| formula | symmetry | case | theory | remark | result |
|---|---|---|---|---|---|
| additional zinc atom in the amorphous CaMgSi2O6 matrix | - | q = 0, average of the lowest-energy sites of the cells | PBEsol on r2SCAN geometries | not checked against measurements; a learned potential made the glass | incorporation energy with respect to bulk Zn 1.77 eV; solution energy with a gas-phase Zn atom as reference 0.19 eV |
| MoSi2 | I4/mmm | W-for-Mo substitution (W_Mo), chemical potentials bounded by the elemental phases or spontaneous vacancy formation, competing compounds not considered | DFT (r2SCAN) | not checked against measurements; may not be converged with the cell's size | dissolution energy of W from bulk W (Mo-rich) 0.47 eV; dissolution energy of W from bulk W (Si-rich) -0.95 eV |